{"compound": "rhombohedral ScInO3", "space_group": "#161", "method": "DFT (PBE)", "bulk elastic modulus [GPa]": 159}
{"compound": "wurtzite indium nitride", "space_group": "#186", "method": "DFT (PBEsol)", "bulk elastic modulus [GPa]": 135, "experiment": "bulk modulus = 144 GPa (wurtzite, X-ray diffraction)"}
{"compound": "trigonal Ga2AlN2Sb", "space_group": "#156", "method": "SevenNet-0 (machine-learned potential)", "remark": "doubtful: the cell is unstable against strain in DFT", "bulk elastic modulus [GPa]": 62}
{"compound": "orthorhombic Fe3PtNi8", "space_group": "#47", "method": "EAM (force field)", "bulk elastic modulus [GPa]": 169}